Computed values

With PBEsol ΔSCF on r2SCAN+rVV10 geometries, we obtain for a surface N atom (bonded to 2 Si, and to In of the adsorbate; 1.5 Å below the adsorbate-free surface's top heavy atom) beside the adsorbed product of the step N-InMe2* + NH3 → N-InMe(NH2)* + CH4 (earlier: InMe3 binds at N-H and loses Me as CH4) on β-Si3N4(0001) with 6.0 NH2 and 6.0 NH per nm² (coverage 0.67 per nm²) (remark: its lab check passed, but had no case like this; the product may have lower forms) a core-level N 1s binding energy (from the vacuum level of the adsorbate-free surface, calibrated to one measured line) of 400.01 eV and a core-level N 1s binding-energy shift (relative to the substrate's own line) of -0.55 eV.
Calculations on an N atom (in C9H17N2Zr; bonded to 2 C and Zr; N-C 1.44 to 1.45 Å, N-Zr 2.05 Å) of reacted ZrCp(NMe2)3 (split into C9H17N2Zr (on O) and C2H6N (on Si)) on surface of dried amorphous SiO2, with exposed Si atoms under strain and 1.4 free OH per square nanometre (0.69 nm⁻² coverage) with PBEsol ΔSCF on r2SCAN+rVV10 geometries (remark: its lab check passed, but had no case like this; one small patch, and a learned potential made the glass; the surface is metastable, as it has a lower form; other products may be lower) yield a core-level N 1s binding energy (from the vacuum level of the adsorbate-free surface, calibrated to one measured line) of 403.08 eV.